DFT results

| compound | case | method | remark | kinetic energy of the departing fragment along the surface normal at t = 41.04 fs [eV] | kinetic energy of the departing fragment along the surface normal at t = 92.04 fs [eV] | kinetic energy of the departing fragment along the surface normal at t = 152.04 fs [eV] | kinetic energy of the departing fragment along the surface normal at t = 239.04 fs [eV] | kinetic energy of the departing fragment along the surface normal at t = 356.03 fs [eV] | kinetic energy of the departing fragment along the surface normal at t = 500.03 fs [eV] |
|---|---|---|---|---|---|---|---|---|---|
| surface of amorphous HfO2, initially bare, where 5.0 O per nm² are each replaced by 2 Cl | recoil ejection of HfCl3 from the surface, kick along the outward normal to the group HfCl3 as a whole, which has 1 Hf-O and 2 Hf-Cl bonds to the surface and whose Hf lies 1.94 Å below the highest atom, 1.19 nm² cell at 0 K, one trajectory after a recoil of 2.429 eV, the departing fragment being the kicked atoms with any ligands that hung on them, less any that have broken away | r2SCAN molecular dynamics | may be off, as the trajectory didn't conserve energy well; a learned potential made the glass | 1.85 | 1.24 | 0.80 | 0.36 | 0.30 | 0.09 |